Y,Ta-codoped polar orthorhombic Hf0.5Zr0.5O2 (Pca2₁) with 6.25% Y and 6.25% Ta on the cation sites (0 GPa, Hf14Zr14Y2Ta2O64 quasirandom supercell, single configuration) was studied in r2SCAN+rVV10, where its effective CN of Ta equals 6.6, its d_mean(Ta), bond length equals 2.046 angstrom, its effective CN of O equals 3.4 and its d_mean(O), bond length equals 2.135 angstrom.

anatase TiO2 with 4 Ta for Ti and 1 Ti vacancy in 12 formula units (lowest arrangement found, stress-free, space group P1) was studied in r2SCAN+rVV10 (remark: not checked against measurements), where its effective coordination number (ECN) of tantalum equals 5.6, its Δr_max(Ta) from the ideal site equals 0.21 angstrom and its Δr_max(O) from the ideal site equals 0.33 angstrom.

Within r2SCAN+rVV10, tetragonal (P42/nmc) Hf0.5Zr0.5O2 with Y on 6.25% of the cation sites and Ta on 6.25% of the cation sites (clamped to the polar phase's (001) plane at 0% biaxial strain, in its own lowest orientation, one quasi-random Hf14Zr14Y2Ta2O64 cell) is found to have an effective CN of Ta of 4.9, a d_mean(Ta), bond length of 1.956 angstrom, an effective CN of O of 3.1 and a d_mean(O), bond length of 2.129 angstrom.

tetragonal (P42/nmc) Hf0.5Zr0.5O2 with Lu on 6.25% of the cation sites and Ta on 6.25% of the cation sites (stress-free, one quasi-random Hf14Zr14Lu2Ta2O64 cell) was studied in r2SCAN+rVV10, where its effective CN of Ta equals 4.9, its d_mean(Ta), bond length equals 1.958 angstrom, its effective CN of O equals 3.2 and its d_mean(O), bond length equals 2.137 angstrom.